| Formula | Theory | Remark | Result |
|---|---|---|---|
| free-standing 2H-MoS₂ monolayer with Pd at the Mo site | hybrid DFT (HSE06) | - | stable defect charge q (E_F = midgap) 0.00 e; upper limit of the stable charge-state range 1 e; lowest thermodynamically stable charge state -1 e |
| single Te vacancy in a freestanding 2H-MoTe₂ monolayer | hybrid DFT (HSE06) | - | stable defect charge q (E_F = midgap) 0.00 e; upper limit of the stable charge-state range 0.00 e; lowest thermodynamically stable charge state -1 e |
| Ga substituting for B in free-standing single-layer h-BN | rev-vdW-DF2 | - | stable defect charge q (E_F = midgap) 0.00 e |
| free-standing 2H-WS₂ monolayer with Ga at the S site | hybrid DFT (HSE06) | - | stable defect charge q (E_F = midgap) 0.00 e; upper limit of the stable charge-state range 1 e; lowest thermodynamically stable charge state -1 e |
| Mo_Se–V_Se complex with the vacancy across the layer in free-standing monolayer 2H-MoSe₂ | rev-vdW-DF2 | - | stable defect charge q (E_F = midgap) 0.00 e |
| Bi adsorbed on free-standing single-layer 2H-WSe₂ | hybrid DFT (HSE06) | - | stable defect charge q (E_F = midgap) 0.00 e; upper limit of the stable charge-state range 1 e; lowest thermodynamically stable charge state 0.00 e |
| Al_In point defect in suspended monolayer InSe | hybrid DFT (HSE06) | - | stable defect charge q (E_F = midgap) 0.00 e; only thermodynamically stable charge state 0.00 e |
| Sn_Ga point defect in suspended monolayer GaTe | r2SCAN+rVV10 | - | stable defect charge q (E_F = midgap) 1 e |
| Re on W's site in free-standing monolayer WSSe (Janus 2H) | hybrid DFT (HSE06) | a charge is only barely stable | stable defect charge q (E_F = midgap) 1 e; upper limit of the stable charge-state range 1 e; lowest thermodynamically stable charge state -1 e |